orthorhombic NiCa$_{2}$ (Cmcm, #63), (001) slab, 6.0 Å film by HSE (remark: doubtful: it includes the strain energy of another functional's geometry) → surface energy 0.55 J/m2
orthorhombic TiTe (Pnma, #62), (001) slab, 10.0 Å film by PET-MAD-S 1.6 (machine-learned potential) → surface energy 0.71 J/m2
Hägg carbide (Fe$_{5}$C$_{2}$), (001) slab, 12.2 Å film by HSE (remark: doubtful: it includes the strain energy of another functional's geometry) → surface energy 1.82 J/m2
scheelite VDyO$_{4}$, (001) slab, 5.6 Å film by PET-OMat-S (machine-learned potential) → surface energy 0.61 J/m2
hexagonal V$_{4}$GeSiN$_{2}$ (P$\bar{6}$m2, #187), (11$\bar{2}$0) slab, 4.4 Å film by LDA (remark: doubtful: it includes the strain energy of another functional's geometry) → surface energy 2.39 J/m2
orthorhombic CuAu$_{2}$ (Pnma, #62), (010) slab, 8.0 Å film by EAM (force field) → surface energy 1.40 J/m2
cubic TlAt (Fm$\bar{3}$m, #225), (001) slab, 3.5 Å film by HISS (remark: doubtful: it includes the strain energy of another functional's geometry) → surface energy 0.11 J/m2
orthorhombic CdNaAs (Pnma, #62), (010) slab, 8.9 Å film by PET-MAD-S 1.6 (machine-learned potential) → surface energy 0.54 J/m2
MnFe2Ge (Fm-3m), (110) surface, 6.0 Å film by HSE (remark: doubtful: it includes the strain energy of another functional's geometry) → surface energy 0.85 J/m2
Ti4Pd4Au3 (I4/mmm), (101) surface, 9.9 Å film by r²SCAN → surface energy 2.20 J/m2
tetragonal RuTaO$_{4}$ (I4$_{1}$md, #109), (110) slab, 7.2 Å film by r²SCAN → surface energy 1.55 J/m2
tetragonal Pt$_{3}$Mg$_{5}$ (I4/mcm, #140), (101) slab, 7.0 Å film by GGA-PBEsol → surface energy 1.19 J/m2
CsI2Br (Pnma), (001) surface, 9.7 Å film by GGA-PBEsol → surface energy 0.10 J/m2
rhombohedral Cu$_{2}$NiLa (R3m, #160), (11$\bar{2}$0) slab, 6.2 Å film by r2SCAN+rVV10 → surface energy 1.53 J/m2
Ga2NP (Cm), (010) surface, 7.0 Å film by r2SCAN+rVV10 → surface energy 0.85 J/m2
CsYbS2 (R-3m), (11-20) surface, 4.0 Å film by SCAN+rVV10 (remark: doubtful: it includes the strain energy of another functional's geometry) → surface energy 0.46 J/m2
rhombohedral AlGa$_{4}$As$_{4}$Sb (R3m, #160), (11$\bar{2}$0) slab, 4.1 Å film by r²SCAN → surface energy 0.53 J/m2
monoclinic Pd$_{4}$PtRh (C2/m, #12), (001) slab, 8.4 Å film by PET-MAD-S 1.6 (machine-learned potential) → surface energy 1.82 J/m2
tetragonal Mo$_{3}$WNb (I4mm, #107), (100) slab, 11.1 Å film by PET-MAD-S 1.6 (machine-learned potential) → surface energy 3.40 J/m2
cubic In$_{2}$Pd (Fm$\bar{3}$m, #225), (111) slab, 14.7 Å film by GGA-PBEsol → surface energy 0.85 J/m2
TiSi2C3 (Imm2), (100) surface, 9.4 Å film by PET-OMat-S+D3(BJ) (machine-learned potential) → surface energy 2.44 J/m2
monoclinic Ga$_{4}$Au$_{2}$Sr$_{3}$ (C2/m, #12), (010) slab, 9.0 Å film by MACE-MPA-0 (machine-learned potential) → surface energy 0.75 J/m2
orthorhombic AgAu (Pmma, #51), (001) slab, 10.0 Å film by r2SCAN+SOC → surface energy 0.91 J/m2
tetragonal ZnScY$_{2}$ (P4mm, #99), (110) slab, 4.8 Å film by WC (remark: doubtful: it includes the strain energy of another functional's geometry) → surface energy 1.20 J/m2